monoclinic calcium vanadium oxide Ca2V3O8 (space group C2/m, #12) (temperature: 300) was studied in Boltzmann equation in the hybrid HSE06 (remark: without scattering by spins, k-mesh untested), where its average κL at 300 K (HSE06, BTE) equals 5.13 W m⁻¹ K⁻¹, its HSE06 Boltzmann-transport lattice thermal conductivity κl along the poorest-conducting direction at 300 K equals 4.73 W m⁻¹ K⁻¹ and its max-to-min anisotropy ratio of the phonon thermal conductivity at 300 K from HSE06 BTE calculations equals 1.21. orthorhombic Fe6BC (space group Pmc21, #26) was studied in r2SCAN+DMFT at 600 K with a fixed double counting, where its relative resistivity variation (assumed scattering rate 1/τ → 0.1/τ) equals 6 % and its paramagnetic DMFT electronic thermal conductivity at 600 K equals 15.4 W m⁻¹ K⁻¹. Within isotropic Eliashberg theory in r2SCAN, rhombohedral Sc-Zn-Ga compound Sc4Zn3Ga (space group R-3m, #166) is found to have a r2SCAN-based critical temperature within the isotropic Migdal–Eliashberg formalism of 0.0 K. MgTi4N5 (space group Immm) was studied in r2SCAN meta-GGA, where its intrinsic resistivity at 300 K equals 33.8 μΩ cm. Within DFT (PBEsol), rhombohedral Mg3Ge9B36C (space group R3m, #160) is found to have a magnetization M of 0.00 Bohr magnetons per atom. Within r2SCAN meta-GGA, a (110)-oriented surface of cubic ordered Ta0.5Nb0.5 (space group Pm-3m, #221) is found to have a workfunction of 4.69 eV. CuCd2InS4 (space group I-42m) was studied in Boltzmann equation in the hybrid HSE06, where its relative coherence contribution to the lattice thermal conductivity at 300 K (BTE, HSE06) equals 1.86 %, its max-to-min anisotropy ratio of the phonon thermal conductivity at 300 K from HSE06 BTE calculations equals 1.09, its HSE06 Boltzmann-transport lattice thermal conductivity κl along the poorest-conducting direction at 300 K equals 7.63 W m⁻¹ K⁻¹, its mean frequency-normalised phonon linewidth at 300 K from HSE06 Boltzmann transport equals 2.16 % and its HSE06 lattice thermal conductivity κ_lat at 300 K, averaged over x, y and z equals 7.87 W m⁻¹ K⁻¹. tetragonal titanium chromium germanide Ti4CrGe3 (space group I4/mcm, #140) was studied in r2SCAN meta-GGA, where its magnetization M equals 0.00 Bohr magnetons per atom. Within r2SCAN meta-GGA, GaVO4 (space group I-4) is found to have a calculated density of 2.64 g/cm3, an E_hull (compound itself excluded from the hull) of 40 meV/atom and a cohesive energy (E_coh) of 5.41 eV/atom. Within AMSET without the carriers' screening of phonons (r2SCAN's bands fitted to HSE06's, with spin-orbit coupling), ternary skutterudite Ge3Ir2S3 (space group R-3, #148) is found to have a μp at 600 K from AMSET of 137 cm²/(V s), an AMSET power factor S²σ at optimal hole doping at 600 K of 8.9 μW/(cm K²), a Seebeck coefficient calculated with AMSET at 600 K and a hole concentration of 10¹⁹ cm⁻³ of 212 uV/K, a peak p-type ZT at 600 K with an assumed lattice thermal conductivity of 0.39, a hole mobility μh at 600 K along the second-highest-mobility axis (AMSET) of 136 cm²/(V s) and a 1/τ_POP (holes, pure crystal, 600 K) of 48.1 per ps. The (001) surface of Cu3SiSe4 (space group I-42m) was studied in r2SCAN meta-GGA, where its workfunction equals 5.49 eV. Within r2SCAN meta-GGA, cubic Cu-Ga-Sn compound Cu2GaSn (space group Fm-3m, #225) is found to have a magnetization M of 0.00 Bohr magnetons per atom.